DFT results

| formula | symmetry | functional | theoretical band gap [eV] |
|---|---|---|---|
| Cd2Ti4N3 | R-3m | DFT (r2SCAN) | 0.0 |
| SrBr2 | Pbca | hybrid DFT (HSE06) | 5.7 |